Simulation summary

## TaBr5 on CH3-covered, Si-terminated TaSi2(10-12) (CH3 coverage 6.5 nm⁻²), periodic surface cell of 1.53 square nanometres
optB88-vdW//rev-vdW-DF2 results
remark: a rough estimate, and no saddle; the path's top lies elsewhere
energy for the molecule to squeeze through the adlayer, with the gas-phase molecule as zero: 1.12 eV

## AlH3(N(CH3)3) adsorbed on Ir(111) precovered with 1.9 hfac per nm², 1.61 nm² cell, hfac: hexafluoroacetylacetonate
RPBE//rev-vdW-DF2 results
remark: a rough estimate, and no saddle
energy for the molecule to squeeze through the adlayer, with the gas-phase molecule as zero: 0.79 eV

## Sc(N(CH3)2)3 adsorbed on Al/Sc-terminated Al3Sc(111) precovered with 5.4 C2H5 per nm², periodic surface cell of 2.03 square nanometres
rev-vdW-DF2 results
remark: a rough estimate, and no saddle; the path's top lies elsewhere
energy for the molecule to squeeze through the adlayer, with the gas-phase molecule as zero: 1.34 eV